Calculated properties

| Formula | Space group | Case | Functional | Remark | Result |
|---|---|---|---|---|---|
| WAl12 | Im-3 | Si substituting for W, 1 in 4 | HSE06 | - | density of states within about 0.4 eV of the Fermi level 0.260 states/eV per atom |
| VPd | Pnma, #62 | (110) facet, 3.9 Å film | HISS | - | work function 4.35 eV |
| PtNi₂Si₃ | R3m, #160 | - | PBEsol | - | volume 13.5 Å³/atom |
| Ba₂Sr₃In₅Sn | P-6m2, #187 | neutral Sr vacancy (VSr) (14-fold site), 33-atom cell, from the pure elements | r2SCAN+SOC | doubtful: it includes the strain energy of another functional's geometry | defect formation energy 1.19 eV |